Simulation summary

formula & symmetry & method & remark & result \\
\hline
Sr$_{2}$MnNbO$_{6}$ & C2/m & r²SCAN+U & - & largest sphere-integrated spin magnetic moment 3.30 μ_B \\
CoMn$_{2}$S$_{4}$ & Fd$\bar{3}$m & r2SCAN & metallic, and in good metals electrons carry most of the heat & K/G 2.24; longitudinal acoustic velocity 5.42 km s⁻¹; sound velocity v$_{T}$ (shear mode) 2.87 km s⁻¹; average elastic wave velocity v$_{m}$ 3.20 km s⁻¹; Debye temperature 368 K; κ$_{L}$,min 0.93 W/m-K \\
Rh3Te2 & Cmcm & r2SCAN & - & shear modulus 56.1 GPa; Young's modulus E 151 GPa; Poisson's ratio σ 0.34; volumetric mass density 10.4 g/cc; incompressibility K 160 GPa; universal anisotropy 0.16 \\
LaGdCu$_{2}$O$_{2}$Se$_{2}$ & P4mm & r2SCAN & - & Se 4p PDOS per atom integrated over occupied states 4.8; selenium 4p band centre (filled states only, valence band top at zero) -3.66 eV \\